{"formula": "Hf5TiSi4", "sg": "P4/m", "xc": "LDA", "remark": "doubtful: it includes the strain energy of another functional's geometry", "energy of mixing from Hf3Si2 and Ti3Si2 in the P4/mbm structure [meV/atom]": 4.843}
{"formula": "ordered Hf1.5Ti1.5Si2", "sg": "Amm2", "xc": "HSE06", "remark": "doubtful: it includes the strain energy of another functional's geometry", "energy of mixing from Hf3Si2 and Ti3Si2 in the P4/mbm structure [meV/atom]": 43.33}